Simulation summary

| Compound | System | Theory | Remark | Result |
|---|---|---|---|---|
| bare RuAl(110) surface | ordered monolayer of the thiol C6HF5S (R-SH → RS* + ½ H2, R = pentafluorophenyl), areal density 2.66 nm⁻², 1-molecule supercell | BEEF-vdW on rev-vdW-DF2 geometries | this kind of calculation missed its lab check; r2SCAN+rVV10's magnetism here may be an artefact; such changes were mostly too negative; a packing with broken molecules is lower, so the layer may not last | ΔΦ 0.34 eV |
| pristine (-111) facet of m-HfO2 | one impact of a neutral 5 eV Cl atom, perpendicular impact on a slab at 0 K, lateral offsets of 0.80 Å from O lying 1.2 Å below the uppermost host atom and 1.59 Å from Hf lying 1.2 Å below it, depth negative above that atom | r2SCAN molecular dynamics | the total energy wasn't well conserved; one trajectory, not a mean | instantaneous slab kinetic energy (t = 1.3 fs) 0.00 eV; instantaneous slab kinetic energy (t = 13.1 fs) 0.01 eV; instantaneous slab kinetic energy (t = 24.7 fs) 0.05 eV; instantaneous slab kinetic energy (t = 36.2 fs) 0.15 eV; instantaneous slab kinetic energy (t = 52.1 fs) 1.08 eV; instantaneous slab kinetic energy (t = 59.9 fs) 1.70 eV |